{"formula": "α-cristobalite SiO2(101) surface with 4.9 single silanol groups per nm²", "case": "band of the O-H stretch of hydrogen-bonded OH bonded to Si (2 modes per cell) at the reacting site after the step Hf-O-H* + SiH(NMe2)3 → Hf-O-SiH(NMe2)2* + HNMe2 (earlier: HfCl4 binds at O-H and loses Cl as HCl, then H2O replaces the grafted group's Cl with OH, releasing HCl (three times)), simulation cell of 1.6 nm²", "xc": "rev-vdW-DF2", "remark": "the product may have lower forms", "average length of the bonds undergoing the stretching vibration [Å]": 1.003}
{"formula": "hydroxylated m-HfO2(-111) with 2.3 terminal and 2.3 bridging OH groups per nm²", "case": "band of the O-H stretch of OH bonded to Hf (one mode per cell) at the reacting site before the step O-H* + GaEt3 → O-GaEt2* + C2H6, simulation cell of 1.3 nm²", "xc": "rev-vdW-DF2", "average length of the bonds undergoing the stretching vibration [Å]": 0.972}
{"formula": "β-Si3N4(0001) surface terminated with 6.0 NH2 and 6.0 NH per nm²", "case": "band of the antisymmetric C-H stretch of CH3 bonded to N (the higher in wavenumber of 2 such; one mode per cell) at the reacting site before the step N-Hf(NH2)(NEtMe)2* + NH3 → N-Hf(NH2)2(NEtMe)* + HNEtMe (earlier: Hf(NEtMe)4 binds at N-H and loses NEtMe as HNEtMe, then NH3 replaces the grafted group's NEtMe with NH2, releasing HNEtMe), simulation cell of 1.5 nm²", "xc": "DFT-PBEsol", "average length of the bonds undergoing the stretching vibration [Å]": 1.105}
{"formula": "clean Si(001)-2×1", "case": "band of the antisymmetric Si-C stretch of C bonded to four Si (mixed with the bend of SiH bonded to C and two Si; skeletal bend at C bonded to four Si; one mode per cell) at the reacting site after the step SiH2Cl2(g) → SiHCl2* + H* (at the two atoms of one dimer (bare Si and bare C)), 2.4 nm² cell", "xc": "r2SCAN+rVV10", "remark": "the product may have lower forms", "average length of the bonds undergoing the stretching vibration [Å]": 1.968, "longitudinal Cartesian force constant between the bonded atoms [eV/Å²]": 6.9}
{"formula": "amorphous InGaZnO4 with 6.9 OH per nm²", "case": "band of the O-H stretch of weakly hydrogen-bonded OH bonded to Ga and In (one mode per cell) at the reacting site before the step O-H* + O-SiH3* → (O)2SiH2* + H2 (earlier: SiH3(NiPr2) binds at O-H and loses NiPr2 as HNiPr2), 1.2 nm² cell", "xc": "rev-vdW-DF2", "remark": "one small patch, and a learned potential made the glass", "average length of the bonds undergoing the stretching vibration [Å]": 0.979}